First-principles data

Compound; System; Method; Remark; Result
amorphous In-Ga oxide (In:Ga = 1:5); "O atom (bonded to 3 Ga; 3.64 Å from the defect) at interstitial H (charge -1; as a hydroxyl; nearest metals Ga at 2.2 Å, Ga at 2.3 Å, In at 2.7 Å, Ga at 3.3 Å and Ga at 3.6 Å)"; r²SCAN; "such values missed their lab check; a learned potential made the glass; the structure isn't a minimum in HSE06; it may ionize in a larger cell; metals trap two of the electrons, and in HSE06 such forms are almost never as stable as charge +1"; "¹⁷O quadrupolar coupling constant C_Q 5.91 MHz; EFG asymmetry parameter η 0.30"
amorphous In-Zn oxide (In:Zn = 2:1); "O atom (bonded to 4 In; 3.16 Å from the defect) at an O vacancy holding one H (charge +1; as H on metal; the missing O was bonded to 4 In; nearest metals In at 1.9 Å, In at 2.4 Å, In at 2.4 Å, In at 2.8 Å and Zn at 3.5 Å)"; LAK on r2SCAN geometries; "such values missed their lab check; a learned potential made the glass"; ¹⁷O quadrupolar coupling constant C_Q -2.28 MHz
amorphous Ga-Zn-O with Ga:Zn = 5:1; "O atom (bonded to 3 Ga; 3.38 Å from the defect) at an O vacancy (charge +2; the missing O was bonded to 2 Ga and 1 Zn; nearest metals Zn at 2.1 Å, Ga at 2.4 Å, Ga at 2.6 Å, Ga at 2.9 Å and Ga at 3.2 Å)"; HSE06 on r2SCAN geometries; "such values missed their lab check; a learned potential made the glass"; ¹⁷O quadrupolar coupling constant C_Q 5.36 MHz
amorphous Ga-Zn oxide (Ga:Zn = 1:1); "O atom (bonded to 2 Ga; to 2 Ga and 1 Zn without the defect; 3.23 Å from the defect) at an O vacancy (charge +2; the missing O was bonded to 2 Ga and 1 Zn; nearest metals Zn at 2.0 Å, Ga at 2.2 Å, Ga at 2.9 Å, Zn at 3.3 Å and Ga at 3.5 Å)"; r²SCAN; "such values missed their lab check; a learned potential made the glass; the sign means little, as η is near 1"; "¹⁷O quadrupolar coupling constant C_Q 4.21 MHz; EFG asymmetry parameter η 0.96"
amorphous In-Zn oxide (In:Zn = 5:1); "O atom (bonded to 4 In; 3.91 Å from the defect) at an O vacancy (charge +2; the missing O was bonded to 3 In and 1 Zn; nearest metals Zn at 2.1 Å, In at 2.4 Å, In at 2.5 Å, In at 2.6 Å and In at 3.1 Å)"; LAK on r2SCAN geometries; "such values missed their lab check; a learned potential made the glass; the sign means little, as η is near 1"; ¹⁷O quadrupolar coupling constant C_Q -1.09 MHz
amorphous InGaZnO4 (cooled at 3 K/ps); O atom (bonded to 1 In, 1 Ga and 1 Zn at 1.84 to 2.16 Å), defect-free, quenched sample 6; LAK on r2SCAN geometries; "such values missed their lab check; a learned potential made the glass"; ¹⁷O quadrupolar coupling constant C_Q 5.07 MHz
amorphous Ga-Zn-O with Ga:Zn = 1:2; "O atom (bonded to 4 Zn; 3.83 Å from the defect) at an O vacancy holding one H (charge -1; as H on metal; the missing O was bonded to 3 Ga; nearest metals Ga at 1.5 Å, Ga at 1.9 Å, Ga at 2.0 Å, Zn at 2.5 Å and Zn at 3.4 Å)"; HSE06 on r2SCAN geometries; "such values missed their lab check; a learned potential made the glass; it may ionize in a larger cell; metals trap two of the electrons, and in HSE06 such forms are almost never as stable as charge +1"; ¹⁷O quadrupolar coupling constant C_Q -0.72 MHz
amorphous In-Ga-O with In:Ga = 2:1; "O atom (bonded to 1 In and 2 Ga; 3.47 Å from the defect) at interstitial H (charge -1; as H on metal; nearest metals In at 1.8 Å, Ga at 2.5 Å, Ga at 2.8 Å, Ga at 2.9 Å and Ga at 3.0 Å)"; LAK on r2SCAN geometries; "such values missed their lab check; a learned potential made the glass; usually not the lowest form at this charge; includes a lasting rearrangement of the glass"; ¹⁷O quadrupolar coupling constant C_Q 5.53 MHz